Computed values

ordered Mg0.6Zn0.4InNS (Pmc2_1, no. 26), carriers: electrons by HSE06 => least vertical distance from the electrons' band to the next, near its edge, in HSE06, up to 5 eV 1.49 eV